formula & symmetry & case & functional & net spin moment of the cell [μB] & largest spin moment on one atom [μB] \\
\hline
AlBN$_2$ & P3m1, no. 156 & $\mathrm{H_{i}}^{0}$, biaxial ε$_∥$ = -1% on (0001), 36 atoms/cell & DFT-LDA & 1 & 0.131 \\